Computed values

Compound; Symmetry; System; Method; Result
BiBa2KI2; P-3m1; neutral I vacancy (V(I)); r²SCAN+rVV10; total magnetic moment difference (cell with one vacancy minus perfect cell) 1 Bohr magnetons
SnRu2Tm2; C2/c; -; DFT (r2SCAN); "shear modulus 42 GPa; elastic modulus 112 GPa"
tetragonal Cu3YBa2O6; -; O interstitial (O(i)); DFT (r2SCAN); "O binding energy (one added atom) 1.65 eV; relaxation volume Ω_rel of an interstitial oxygen atom 5.5 Å³; net spin moment change of the simulation cell after inserting one oxygen atom 0.56 Bohr magnetons; magnitude of the relaxation volume of a single O interstitial 5.5 Å³"
LaCu3As2; P-3m1; (01-13) surface; DFT (r2SCAN); surface energy 0.76 J/m2
SnHgCu2Te4; P212121; -; a learned potential, on a structure that the potential relaxed and DFT didn't; "equilibrium volume V0 from ML force field relaxation only (no DFT relaxation) 29.48 Å3/atom; formation energy from a machine-learning potential on its own relaxed structure without DFT relaxation -0.169 eV/atom; energy relative to competing phases from a machine-learning potential, on a geometry optimized with the potential but not with DFT 38 meV per atom"
AlGe2Se; P63/mmc; -; r²SCAN+rVV10; total magnetic moment per atom 0.00 Bohr magnetons per atom
NiMg3O4; Cm; -; r²SCAN+U; calculated direct gap Eg^dir 2.87 eV
Ho3CuGeS7; P63; -; DFT (r2SCAN); ΔEf -1.67 eV/atom
Li3Zn2Be2Al3S10; P21; -; DFT (r2SCAN); ΔEf -1.31 eV/atom
InBa2As2F; I-42d; -; r²SCAN+rVV10; ΔEf -1.77 eV/atom
MgRbSiTe3; C2/m; -; r²SCAN+rVV10; ΔEf -0.78 eV/atom
HgLi2SiO4; Pc; -; hybrid DFT (HSE06); calculated Eg 3.17 eV
Ba3AgAu; Pnma; -; r²SCAN+rVV10; "shear modulus 9 GPa; elastic modulus 24 GPa"
PdNb6TaSe; P4/nmm; -; rev-vdW-DF2; total magnetic moment per atom 0.00 Bohr magnetons per atom
Ba3Ni6V2O24As4; P1; -; r²SCAN+U; mean atomic volume 12.8 Å3/atom
RhSrO3; Pnma; -; DFT (r2SCAN); mean atomic volume 12.1 Å3/atom
IrBaSb2; Cmcm; (110) face; r²SCAN+rVV10; surface energy 0.86 J/m2
Zr3HfLiNaN6; P3112; -; DFT (r2SCAN); ΔEf -1.63 eV/atom
NiCu2Be2Ga; I4/mmm; -; DFT (r2SCAN); mean atomic volume 10.7 Å3/atom
Fe3Pt13; Amm2; -; DFT (r2SCAN); mean atomic volume 14.9 Å3/atom
Ag3TaPo4; P-43m; -; r²SCAN+rVV10; "ρ_calc 8.25 g/cm3; formation energy ΔEcp relative to the most competing phases 56 meV per atom; cohesive energy 3.42 eV/atom"
Pt8GeB3; P-3m1; -; DFT (r2SCAN); mean atomic volume 14.1 Å3/atom
FeCeGe2; P-1; -; DFT (r2SCAN); calculated Eg 0.00 eV
Al3AcTe6; P4/ncc; -; r²SCAN+rVV10; ΔEf -0.88 eV/atom